We ran HSE on NaLa2RbTe4 (P2/m) (remark: without LO-TO splitting) and found that its top optical phonon is 151 cm⁻¹.

We ran r²SCAN on Al2B3As3Sb2 (Imm2) (P = 8 GPa) (remark: doubtful: the k-mesh, or the interpolation on it, may be too coarse) and found that its volume is 17.6 Å³ per atom.

We ran rMS-RPBEl on Ca4SbCl5 (Immm) (remark: doubtful) and found that its mean electron mass is 0.52 electron masses.

When InRu2Ta (Fm-3m) is calculated with HSE (remark: doubtful), the calculated smallest direct gap is 0.465 eV.